First-principles data

According to HISS, Os on Si's site in 4H-SiC [P63mc] (on the hexagonal site of Si, net spin 0 μB at charge 0 and 1 μB at charge -1) (remark: such values missed their lab check) has a relaxation energy (charge 0, from the geometry of charge -1) of 0.31 eV, a Huang Rhys factor (charge 0, from the geometry of charge -1) of 3.6, an effective phonon energy (charge 0, along the 0/-1 configuration coordinate) of 77 meV, a relaxation energy (charge -1, from the geometry of charge 0) of 0.29 eV, a Huang Rhys factor (charge -1, from the geometry of charge 0) of 3.5 and an effective phonon energy (charge -1, along the 0/-1 configuration coordinate) of 75 meV.

According to HISS, a technetium atom occupying a hafnium lattice site in m-HfO₂ (total magnetization (μB): 2 for q = +1, 3 for q = 0) (remark: such values missed their lab check) has a relaxation energy (charge +1, from the geometry of charge 0) of 1.44 eV, a Huang Rhys factor (charge +1, from the geometry of charge 0) of 35, an effective phonon energy (charge +1, along the +1/0 configuration coordinate) of 37 meV, a relaxation energy (charge 0, from the geometry of charge +1) of 1.71 eV, a Huang Rhys factor (charge 0, from the geometry of charge +1) of 54 and an effective phonon energy (charge 0, along the +1/0 configuration coordinate) of 28 meV.

According to DD-r2SCAN, a nitrogen vacancy defect (Vac(N)) in β-N4Si3 (N site with Si coordination number 3 and average bond distance 1.73 Å, supercell moment 1 μB for charge +2, 0 μB for charge +1) (remark: one charge is never the lowest (negative U); from an extrapolated curve; such values missed their lab check) has a relaxation energy (charge +2, from the geometry of charge +1) of 1.45 eV and a Huang Rhys factor (charge +2, from the geometry of charge +1) of 38.

At the HISS level, the gallium-hydrogen pair (Ga(Si)–H(i)) in alpha-quartz O2Si [P3_221] (total magnetic moment 0 μB for q = 0 and 1 μB for q = -1) (remark: it has rearranged away from the named sites; one charge is never the lowest (negative U); from an extrapolated curve; such values missed their lab check) shows a relaxation energy (charge -1, from the geometry of charge 0) of 3.37 eV.

At the HISS level, the tin-silicon pair (Sn(Si)–Si(i)) in diamond cubic Si [Fd-3m] (overall spin moment 1 μB when the defect charge is +1, 0 μB when it is 0, metastable arrangement when it is +1) (remark: one charge is never the lowest (negative U); it has rearranged away from the named sites; the pair isn't bound at some charges; such values missed their lab check) shows a relaxation energy (charge +1, from the geometry of charge 0) of 0.57 eV and a relaxation energy (charge 0, from the geometry of charge +1) of 0.28 eV.

At the HISS level, the vacancy-vacancy pair (Vac(O)–Vac(O)) in monoclinic indium gallium zinc oxide (InGaZnO4) [P2/m] (cation-ordered cell, pair of O sites: 2 Ga + 2 Zn neighbours, average bond length 1.99 Å, and 2 Ga + 2 Zn neighbours, average bond length 1.99 Å, M = 1 μB at charge +1, M = 0 μB at charge 0, metastable structure in charge state +1) (remark: one charge is never the lowest (negative U); such values missed their lab check) shows a relaxation energy (charge +1, from the geometry of charge 0) of 1.22 eV, a Huang Rhys factor (charge +1, from the geometry of charge 0) of 76, an effective phonon energy (charge +1, along the +1/0 configuration coordinate) of 13 meV, a relaxation energy (charge 0, from the geometry of charge +1) of 1.17 eV, a Huang Rhys factor (charge 0, from the geometry of charge +1) of 67 and an effective phonon energy (charge 0, along the +1/0 configuration coordinate) of 14 meV.

At the HISS level, ruthenium replacing aluminum (Ru(Al)) in corundum (Al2O3) (total magnetic moment 2 μB for q = +1 and 1 μB for q = 0) (remark: such values missed their lab check) shows a relaxation energy (charge +1, from the geometry of charge 0) of 1.07 eV, a Huang Rhys factor (charge +1, from the geometry of charge 0) of 12, an effective phonon energy (charge +1, along the +1/0 configuration coordinate) of 81 meV, a relaxation energy (charge 0, from the geometry of charge +1) of 1.10 eV, a Huang Rhys factor (charge 0, from the geometry of charge +1) of 12 and an effective phonon energy (charge 0, along the +1/0 configuration coordinate) of 81 meV.